Formula & Symmetry & System & Functional & Remark & Substitution energy E_sub [eV] \\
\hline
AgBaIn6 & P4/mmm & Pd_{Ag} center, 1 of 4 replaced & HSE06 hybrid DFT & doubtful & -1.30 \\
CaIrO3 & Cmcm & Sb substituting for Ir, 1 in 6 & r2SCAN+rVV10 & doubtful: it includes the strain energy of another functional's geometry & -2.48 \\
Al2GaSb3 & P2 & Zn_{Ga} center, 1 of 4 replaced & DFT-LDA & doubtful: it includes the strain energy of another functional's geometry & 0.54 \\
Zn2MnPN4 & Fmm2 & In substituting for Zn, 1 in 8 & GGA-PBEsol & - & 0.82 \\
Ge3Si & R3m & Al substituting for Ge (site 1 of 6), 1 in 24 & GGA-PBEsol & - & 0.40 \\
Sr2PdAg & P4/mmm & K substituting for Sr, 1 in 16 & r2SCAN meta-GGA & - & 1.01 \\
double perovskite barium ytterbium niobate & - & F_{O} center, 1 of 18 replaced & r2SCAN meta-GGA & - & 0.39 \\
K2S5Sn2 & C2/c & Cl_{S} center (site 1 of 3), 1 of 20 replaced & MACE-MPA-0+D3(BJ) (machine-learned potential) & - & -0.53 \\